compound, symmetry, theory, result, measured
orthorhombic Ru3VP2, "Pmc21, no. 26", r²SCAN, maximum local spin magnetic moment μ_spin within a sphere 1.40 μB; mean spin splitting ⟨ΔE_s⟩ of the filled bands (topmost 1 eV) 0.029 eV; mean spin splitting ⟨ΔE_s⟩ of the empty bands (lowest 1 eV) 0.034 eV; maximum current spin polarization 11 %; min E(other magnetic orders) − min E(altermagnetic orders) 12 meV per magnetic atom, -
monoclinic Zr4MnSe8, "C2/m, no. 12", r²SCAN, maximum local spin magnetic moment μ_spin within a sphere 4.18 μB, -
triclinic Cr2Ba3O7, "P-1, no. 2", r2SCAN+U, maximum local spin magnetic moment μ_spin within a sphere 1.75 μB, -
rhombohedral HfCrSc2S6, "R3, no. 146", r²SCAN, maximum local spin magnetic moment μ_spin within a sphere 3.30 μB, -
LiPaSe2, R-3m, r²SCAN, maximum local spin magnetic moment μ_spin within a sphere 1.24 μB, -
monoclinic Al11MnMg17, "Cm, no. 8", r²SCAN, maximum local spin magnetic moment μ_spin within a sphere 3.68 μB, -
Ca6RuO8, Fm-3m, r²SCAN, maximum local spin magnetic moment μ_spin within a sphere 1.18 μB, -
trigonal Nb2Mn4O9, "P-3c1, no. 165", r2SCAN+U, maximum local spin magnetic moment μ_spin within a sphere 4.20 μB; min E(other magnetic orders) − min E(altermagnetic orders) -3.4 meV per magnetic atom, "ordered moment 5 μB (for Mn, approximate, neutron diffraction)"
orthorhombic FeNbB2, "Pnma, no. 62", r²SCAN, maximum local spin magnetic moment μ_spin within a sphere 2.15 μB; mean spin splitting ⟨ΔE_s⟩ of the filled bands (topmost 1 eV) 0.079 eV; mean spin splitting ⟨ΔE_s⟩ of the empty bands (lowest 1 eV) 0.069 eV; min E(other magnetic orders) − min E(altermagnetic orders) 55 meV per magnetic atom, -
Hg2MnTe3, P3m1, r2SCAN+rVV10, maximum local spin magnetic moment μ_spin within a sphere 4.36 μB, -
Ce2SeF4, R-3m, r2SCAN+U, maximum local spin magnetic moment μ_spin within a sphere 0.95 μB, -
tetragonal AuCoTa, "I4mm, no. 107", r²SCAN, maximum local spin magnetic moment μ_spin within a sphere 1.23 μB, -